CdP6N12H4 [Cmce] | r2SCAN | mean atomic volume 10.0 Å³ per atom
ZnGa3Sn [#11] | r2SCAN | mean atomic volume 19.9 Å³ per atom
Rb8Sb2Se [Immm] | r2SCAN+rVV10 | mean atomic volume 42.7 Å³ per atom
Sr3Sc2O5Te [#123] | r2SCAN | mean atomic volume 17.3 Å³ per atom